First-principles data

## CoPtPd2Ni4 in P4mm
r2SCAN results
density: 11.71 g/cm³
mean distance to the nearest neighbour: 2.489 Å
lattice constant a: 3.754 Å
lattice constant c: 7.062 Å
mean distance from the Co site to its 12 nearest neighbours: 2.562 Å

## InBNAs in #160
PBEsol results
density: 6.013 g/cm³
mean distance to the nearest neighbour: 1.834 Å
lattice constant a: 3.454 Å
lattice constant c: 17.20 Å
mean distance from the In site to its 3 nearest neighbours: 2.167 Å

## Y$_{2}$Mn$_{2}$S$_{7}$ in #227
PBEsol results
density: 4.014 g/cm³
mean distance to the nearest neighbour: 2.390 Å
lattice constant a: 11.92 Å
mean distance from the S site to its first shell of neighbours: 2.384 Å

## MnHg in Pm-3m
LDA results
density: 13.26 g/cm³
mean distance to the nearest neighbour: 2.750 Å
lattice constant a: 3.175 Å
mean distance from the Hg site to its 8 nearest neighbours: 2.750 Å
measured: a = 3.315 Å (CsCl type)

## IrAg$_{3}$ in #58
PBE results
density: 12.79 g/cm³
mean distance to the nearest neighbour: 2.753 Å
lattice constant a: 5.086 Å
lattice constant b: 9.571 Å
lattice constant c: 2.753 Å
mean distance from the Ir site to its 12 nearest neighbours: 2.869 Å

## BP (boron phosphide) in #225
PBE results
density: 3.443 g/cm³
mean distance to the nearest neighbour: 2.160 Å
lattice constant a: 4.320 Å
shortest distance from B to another atom: 2.160 Å
measured: BP (cubic, F-43m): density 2.97 g/cm³

## Ga$_{8}$N$_{5}$P$_{3}$ in #156
r²SCAN+D3(BJ) results
density: 4.517 g/cm³
mean distance to the nearest neighbour: 2.050 Å
lattice constant a: 3.222 Å
lattice constant c: 29.47 Å
mean distance from the Ga site to its first shell of neighbours: 1.983 Å

## VCo$_{2}$Ge in #225
PBE results
density: 8.350 g/cm³
mean distance to the nearest neighbour: 2.498 Å
lattice constant a: 5.770 Å
mean distance from the V site to its 8 nearest neighbours: 2.498 Å

## Sr$_{2}$PbSnO$_{6}$ in #123
PBEsol results
density: 6.941 g/cm³
mean distance to the nearest neighbour: 2.218 Å
lattice constant a: 4.147 Å
lattice constant c: 8.307 Å
mean distance from the Sr site to its 12 nearest neighbours: 2.934 Å

## Hf$_{2}$NbC$_{2}$N in #156
PBE results
density: 11.36 g/cm³
mean distance to the nearest neighbour: 2.257 Å
lattice constant a: 3.233 Å
lattice constant c: 7.881 Å
mean distance from the Nb site to its 6 nearest neighbours: 2.261 Å

## MgHg3Zn2S6 in P3m1
PBE results
density: 5.483 g/cm³
mean distance to the nearest neighbour: 2.453 Å
lattice constant a: 4.064 Å
lattice constant c: 20.10 Å
mean distance from the Mg site to its 4 nearest neighbours: 2.468 Å

## beta-tin silicon
PBE results
density: 3.037 g/cm³
mean distance to the nearest neighbour: 2.494 Å
lattice constant a: 4.808 Å
lattice constant c: 2.657 Å
shortest distance from Si to another atom: 2.494 Å
measured: Si (diamond, Fd-3m): density 2.34 g/cm³ (theoretical (fully dense))

## ScYN$_{2}$ in #12
PBEsol results
density: 5.248 g/cm³
mean distance to the nearest neighbour: 2.297 Å
lattice constant a: 17.17 Å
lattice constant b: 3.308 Å
lattice constant c: 5.739 Å
β of the conventional cell: 109.5 °

## SiGe5Sb8 in Pm
PBE results
density: 5.105 g/cm³
mean distance to the nearest neighbour: 2.682 Å
lattice constant a: 10.96 Å
lattice constant b: 4.092 Å
lattice constant c: 11.27 Å
β of the conventional cell: 118.5 °

## LiNb$_{4}$O$_{5}$F in #123
r2SCAN results
density: 5.618 g/cm³
mean distance to the nearest neighbour: 2.154 Å
lattice constant a: 4.151 Å
lattice constant c: 8.191 Å
mean distance from the Li site to its 12 nearest neighbours: 2.891 Å

## Mg$_{2}$CdZnO$_{4}$ in #156, P3m1 site ordering, fraction of unlike pairs = 30%
PBE results
density: 4.508 g/cm³
mean distance to the nearest neighbour: 2.014 Å
lattice constant a: 3.365 Å
lattice constant c: 21.82 Å

## SnV$_{2}$CGe$_{2}$ in #156
rev-vdW-DF2 results
density: 6.116 g/cm³
mean distance to the nearest neighbour: 2.260 Å
lattice constant a: 3.031 Å
lattice constant c: 12.90 Å
mean distance from the V site to its first shell of neighbours: 2.292 Å

## SnHfS$_{2}$Se$_{2}$ in #156
PBE+D3(BJ) results
density: 6.053 g/cm³
mean distance to the nearest neighbour: 2.610 Å
lattice constant a: 3.705 Å
lattice constant c: 11.98 Å
mean distance from the Hf site to its 6 nearest neighbours: 2.615 Å

## InB$_{3}$N$_{2}$P$_{2}$ in #25
PBE+D3(BJ) results
density: 3.631 g/cm³
mean distance to the nearest neighbour: 1.642 Å
lattice constant a: 3.156 Å
lattice constant b: 6.112 Å
lattice constant c: 5.624 Å
mean distance from the In site to its 2 nearest neighbours: 1.950 Å

## D019 Fe$_{3}$Ga in #194
PBE results
density: 8.111 g/cm³
mean distance to the nearest neighbour: 2.506 Å
lattice constant a: 5.175 Å
lattice constant c: 4.189 Å
mean distance from the Fe site to its 12 nearest neighbours: 2.574 Å

## Au3Ag2In2Si3 in Pm
r2SCAN results
density: 9.692 g/cm³
mean distance to the nearest neighbour: 2.622 Å
lattice constant a: 5.650 Å
lattice constant b: 3.320 Å
lattice constant c: 10.59 Å
β of the conventional cell: 105.0 °

## Mg2Zn3S4Se in R3m
PBEsol results
density: 3.550 g/cm³
mean distance to the nearest neighbour: 2.368 Å
lattice constant a: 3.905 Å
lattice constant c: 48.02 Å
mean distance from the Mg site to its 4 nearest neighbours: 2.423 Å

## MnZrO$_{3}$ in #148
PBE results
density: 5.182 g/cm³
mean distance to the nearest neighbour: 2.069 Å
lattice constant a: 5.451 Å
lattice constant c: 14.51 Å
mean distance from the Zr site to its 6 nearest neighbours: 2.129 Å

## Cu$_{2}$CdSnO$_{4}$ in #164
PBE+D3(BJ) results
density: 6.750 g/cm³
mean distance to the nearest neighbour: 2.122 Å
lattice constant a: 3.282 Å
lattice constant c: 11.14 Å
mean distance from the Sn site to its 6 nearest neighbours: 2.149 Å